Ce1 O6 Ti2 [P-31m, no. 162], (11-20) surface, 7.6 Å film / r2SCAN+rVV10 / γ_surf: 1.38 J m⁻²
TiRh5 [Cmmm], (100) surface, 3.8 Å film / DFT (LDA) (remark: doubtful: it includes the strain energy of another functional's geometry) / γ_surf: 3.11 J m⁻²
As1 O6 Pb1 V1 [P312, no. 149], (11-20) surface, 7.5 Å film / r2SCAN+rVV10 / γ_surf: 0.68 J m⁻²
FrLi2As [Pmmn], (010) surface, 7.0 Å film / BLYP / γ_surf: 0.20 J m⁻²
O6 Pd2 Zr1 [P-31m, no. 162], (11-20) surface, 10.2 Å film / DFT (LDA) (remark: doubtful: it includes the strain energy of another functional's geometry) / γ_surf: 1.93 J m⁻²
H6 Li1 Rb2 Rh1 [P-3m1, no. 164], (11-20) surface, 11.8 Å film / HISS (remark: doubtful: it includes the strain energy of another functional's geometry) / γ_surf: 0.33 J m⁻²
Au2 Ba2 Sn1 [Immm, no. 71], (100) surface, 7.1 Å film / r2SCAN+D3(BJ) / γ_surf: 0.75 J m⁻²
O4 W1 Y1 [Cmmm, no. 65], (010) surface, 3.4 Å film / MACE-MPA-0 (machine-learned potential) / γ_surf: 0.93 J m⁻²
Al3 In1 N2 P2 [P3m1, no. 156], (11-20) surface, 3.5 Å film / HSEsol (remark: doubtful: it includes the strain energy of another functional's geometry) / γ_surf: 0.25 J m⁻²
Al1 Ga3 P3 Sb1 [R3m, no. 160], (11-20) surface, 4.0 Å film / DFT-PBEsol / γ_surf: 0.58 J m⁻²
Al4 In1 P3 Sb2 [R3m, no. 160], (11-20) surface, 4.1 Å film / PET-OMAD-S (machine-learned potential) / γ_surf: 0.58 J m⁻²
Co1 Ni2 Ta1 [I-4m2, no. 119], (100) surface, 3.6 Å film / SevenNet-l3i5 (machine-learned potential) / γ_surf: 2.06 J m⁻²
Ag4 Ca1 P2 [P42/mnm, no. 136], (001) surface, 6.1 Å film / DFT-PBEsol / γ_surf: 0.96 J m⁻²
Hf1 Mo1 N6 Ti4 [C2/m, no. 12], (110) surface, 8.6 Å film / SOGGA (remark: doubtful: it includes the strain energy of another functional's geometry) / γ_surf: 2.36 J m⁻²
Ga1 In2 P1 Sb2 [I-4m2, no. 119], (100) surface, 4.4 Å film / PET-MAD-S 1.6 (machine-learned potential) / γ_surf: 0.45 J m⁻²
LaIr2GaGe [P4/nmm], (100) surface, 6.3 Å film / rev-vdW-DF2 (remark: doubtful: it includes the strain energy of another functional's geometry) / γ_surf: 1.55 J m⁻²
RhAg8 [I4/mmm], (100) surface, 8.5 Å film / DFT-r2SCAN / γ_surf: 1.11 J m⁻²
In2 P1 Sb1 [Cm, no. 8], (010) surface, 8.8 Å film / DFT (LDA) (remark: doubtful: it includes the strain energy of another functional's geometry) / γ_surf: 0.60 J m⁻²
InAl2AsSb2 [Imm2], (010) surface, 12.9 Å film / HISS+SOC (remark: doubtful: it includes the strain energy of another functional's geometry) / γ_surf: 0.66 J m⁻²
C1 Ga1 Ti2 [R3m, no. 160], (11-20) surface, 6.1 Å film / optB88-vdW (remark: doubtful: it includes the strain energy of another functional's geometry) / γ_surf: 2.46 J m⁻²
Ag2 Au2 Bi1 Sn1 [I4mm, no. 107], (100) surface, 6.2 Å film / DFT-PBEsol / γ_surf: 0.80 J m⁻²
Ag2 La3 Zn1 [P4/mmm, no. 123], (110) surface, 5.3 Å film / vdW-DF2 (remark: doubtful: it includes the strain energy of another functional's geometry) / γ_surf: 0.73 J m⁻²
Ca1 La2 Te3 [P-3m1, no. 164], (10-10) surface, 15.5 Å film / DFT-HSE06 (remark: doubtful: it includes the strain energy of another functional's geometry) / γ_surf: 0.91 J m⁻²
Cd1 Mg1 S1 Se1 [Pmn21, no. 31], (100) surface, 10.4 Å film / sX-LDA (remark: doubtful: it includes the strain energy of another functional's geometry) / γ_surf: 0.50 J m⁻²
Ge3 Ni1 Pt2 Ti3 [P3m1, no. 156], (11-20) surface, 8.2 Å film / DFT-PBEsol / γ_surf: 2.18 J m⁻²
Mo1 Rh1 [P4/mmm, no. 123], (110) surface, 7.7 Å film / r2SCAN+SOC / γ_surf: 3.04 J m⁻²
CdZn2S2Te [P3m1], (11-20) surface, 8.1 Å film / DFT-HSE06 / γ_surf: 0.27 J m⁻²
Cd1 Hg1 S3 Zn1 [P21, no. 4], (100) surface, 18.1 Å film / DFT-r2SCAN / γ_surf: 0.35 J m⁻²
LaYRhCu [F-43m], (110) surface, 12.3 Å film / OFR2 (remark: doubtful: it includes the strain energy of another functional's geometry) / γ_surf: 0.96 J m⁻²
Mo5 Nb1 [C2/m, no. 12], (010) surface, 4.5 Å film / PET-OMAD-S (machine-learned potential) / γ_surf: 2.81 J m⁻²
Au1 P1 Sr1 [Immm, no. 71], (100) surface, 4.3 Å film / r2SCAN+SOC (remark: doubtful: it includes the strain energy of another functional's geometry) / γ_surf: 0.87 J m⁻²
Mg4AgGa5 [P4/mmm], (101) surface, 8.9 Å film / BEEF-vdW (remark: doubtful: it includes the strain energy of another functional's geometry) / γ_surf: 0.72 J m⁻²